polar Pca2₁ phase of HfO<sub>2</sub> with 3.12 cat.% Si and 3.12 cat.% Ce, fully relaxed, one Hf<sub>30</sub>SiCeO<sub>64</sub> SQS, uniform switching through the tetragonal P4_2/nmc structure | PBEsol (remark: not checked against measurements; the tetragonal structure is distorted) | switching barrier E<sub>b</sub> 41.1 meV per formula unit | reaction energy of polarization switching, E<sub>final</sub> − E<sub>initial</sub>, without dopant rearrangement -5.8 meV per formula unit | P<sub>s</sub> along c (ΔP/2) 49.1 μC/cm²
polar Pca2₁ phase of HfO<sub>2</sub> with 12.5 cat.% Sc and 6.25 cat.% W, zero stress, single Hf<sub>26</sub>Sc<sub>4</sub>W<sub>2</sub>O<sub>64</sub> SQS, homogeneous polarization switching via Pbcm, O ions crossing the cation planes | HSE06 on r2SCAN+rVV10 geometries (remark: not checked against measurements) | switching barrier E<sub>b</sub> 202.5 meV per formula unit
wurtzite AlN with 12.5% In and 12.5% Gd on the cation sublattice, 0 GPa, one Al<sub>36</sub>In<sub>6</sub>Gd<sub>6</sub>N<sub>48</sub> quasirandom supercell, spatially uniform +P to −P switching through P6_3/mmc | LDA (remark: not checked against measurements) | switching barrier E<sub>b</sub> 236.0 meV per formula unit | reaction energy of polarization switching, E<sub>final</sub> − E<sub>initial</sub>, without dopant rearrangement 1.5 meV per formula unit | P<sub>s</sub> along c (ΔP/2) 123.0 μC/cm²
polar orthorhombic (Pca21) ZrO2 with La on 6.25% of the cation sites and compensating vacancies on 1.56% of the O sites, (111) film at -2% biaxial strain, one quasi-random Zr30La2O63 cell, lowest unconstrained path found for polarization reversal in 32 formula units | HSE06 on r2SCAN+rVV10 geometries (remark: not checked against measurements) | switching barrier E<sub>b</sub> 33.0 meV per formula unit